First-principles data

## beta-PbO (space group Pbcm), Ga substituting for Pb, 1 in 16
DFT (LDA) results
remark: doubtful: it includes the strain energy of another functional's geometry
substitution energy: 0.3 eV

## cubic ThAl2 (space group No. 227), Ni-for-Al substitution (Ni_{Al}), substitution level 1/16
DFT (LDA) results
remark: doubtful: it includes the strain energy of another functional's geometry
substitution energy: 0.0 eV

## tetragonal Pb3SnSeTe3 (space group No. 123), Sb-for-Pb substitution (Sb_{Pb}) (next to 1 Se and 5 Te), substitution level 1/12
PW91 results
remark: doubtful: it includes the strain energy of another functional's geometry
substitution energy: 1.0 eV

## SiGe (space group Imm2), Al substituting for Si (site 1 of 3), 1 in 15
PET-MAD-S 1.6 (machine-learned potential) results
substitution energy: 0.2 eV